Formula & Space group & System & Theory & Remark & Result \\
\hline
Hf2Cu3Ga intermetallic & Fmmm, no. 69 & - & N12 & - & N(E) within ~0.4 eV of E_F 0.709 states/eV per atom \\
HfNb2Si2C5 & Cm & V substituting for Nb (site 1 of 2), 1 in 6 & r2SCAN & - & N(E) within ~0.4 eV of E_F 0.332 states/eV per atom \\
MgFeIr2 intermetallic & P4/mmm, no. 123 & neutral missing Ir atom, periodic cell with 32 atoms & LDA & - & N(E) within ~0.4 eV of E_F 0.896 states/eV per atom; total spin magnetic moment of the cell 0.001 μ_B; largest local magnetic moment (spin contribution) 2.185 μ_B \\
iron aluminum germanide (Fe4Al3Ge) & P4/mmm, no. 123 & Zn substituting for Al (site 2 of 2), 1/12 substitution & PBEsol & - & N(E) within ~0.4 eV of E_F 1.026 states/eV per atom; DOS spin polarization near E_F -44.92 %; largest local magnetic moment (spin contribution) 0.909 μ_B \\
Mg3Sc4Hf intermetallic & P4/mmm, no. 123 & - & HSE06 & - & N(E) within ~0.4 eV of E_F 0.697 states/eV per atom \\
Ga2Mg5Bi intermetallic & I4/mmm, no. 139 & - & r2SCAN & doubtful & N(E) within ~0.4 eV of E_F 0.299 states/eV per atom; formation energy referenced to the Pm-3m phases of GaBi3 and GaMg3 -45.19 meV/atom \\
Sr2Ni6Sn intermetallic & C2/m, no. 12 & - & HSE06 & - & N(E) within ~0.4 eV of E_F 0.409 states/eV per atom \\
MgCoZn11 intermetallic & P-1, no. 2 & neutral missing Zn atom (next to 1 Co, 2 Mg and 9 Zn), periodic cell with 26 atoms & r2SCAN & - & N(E) within ~0.4 eV of E_F 0.325 states/eV per atom \\
Mg8Ru3RhIr2Au2 & Pm, no. 6 & - & r2SCAN & doubtful: the average over energy may be far from the value at the Fermi level itself, and can even change the other way & N(E) within ~0.4 eV of E_F 0.746 states/eV per atom \\
Sc3Co2Al4 & P-6 & Ga substituting for Al (8-fold site), 1 in 12 & r2SCAN & - & N(E) within ~0.4 eV of E_F 0.478 states/eV per atom; DOS spin polarization near E_F -6.27 %; total spin magnetic moment of the cell 1.579 μ_B; largest local magnetic moment (spin contribution) 0.751 μ_B \\
Sc4Ge2O & I4/mmm, no. 139 & - & vdW-DF-cx & - & N(E) within ~0.4 eV of E_F 0.780 states/eV per atom \\
Y2NiZn7 intermetallic & P-4m2, no. 115 & neutral missing Zn atom (site 4 of 5), periodic cell with 30 atoms & r2SCAN & - & N(E) within ~0.4 eV of E_F 0.561 states/eV per atom \\
scandium hafnium nitride (Sc2Hf2N3) & P-1, no. 2 & neutral Sc-on-Hf antisite defect, periodic cell with 28 atoms & HSE06 & - & N(E) within ~0.4 eV of E_F 0.252 states/eV per atom \\
ζ′-Au5Sn & - & vanadium substituting for Sn, 1/4 substitution & PBEsol & - & N(E) within ~0.4 eV of E_F 0.422 states/eV per atom; DOS spin polarization near E_F 24.31 %; total spin magnetic moment of the cell 2.188 μ_B; largest local magnetic moment (spin contribution) 2.067 μ_B \\
ordered Y2Ge0.5Sn0.5Se & I-4m2, no. 119 & neutral missing Ge atom, periodic cell with 32 atoms & PBEsol & - & N(E) within ~0.4 eV of E_F 0.325 states/eV per atom \\
calcium zinc germanide (CaZn4Ge3) & P4/mmm, no. 123 & - & HSEsol & - & N(E) within ~0.4 eV of E_F 0.143 states/eV per atom \\